Simulation summary

- LaY2Te3 (Immm, #71): r2SCAN+rVV10 average atomic basin volume of lanthanum from Bader analysis 24.4 Å^3, average atomic basin volume of yttrium from Bader analysis 17.6 Å^3, average atomic basin volume of tellurium from Bader analysis 41.2 Å^3
- Zr3Co3Ga (Cmcm): DFT (r2SCAN) mean Bader effective charge QB of Zr 1.38 e, mean Bader effective charge QB of Co -1.25 e, mean Bader effective charge QB of Ga -0.39 e
- Nb4Ga2N (Pbam, #55): DFT (r2SCAN) g(EF) 0.42 per eV per atom
- Ge3P4 (P-43m, #215): DFT (r2SCAN) dE_g/dP -50.4 meV/GPa, theoretical dE_g/d ln V 3.23 eV, theoretical dE_g^dir/d ln V 2.74 eV, inverse volume compressibility 64.1 GPa